Simulation summary

When arsenic at the selenium position (next to 4 Zn) in Zn₂HgSeTe₂ (space group P3m1) (1 in 6) is calculated with DFT-r2SCAN, the substitution energy is 1.73 eV.
We ran WC on CuPd₃Fe (space group Cmcm) and found that its density of states within about 0.2 eV of the Fermi energy is 0.552 states/eV per atom, its spin polarization ratio near the Fermi energy is -43.61 % and its largest atomic spin magnetic moment is 3.183 μB.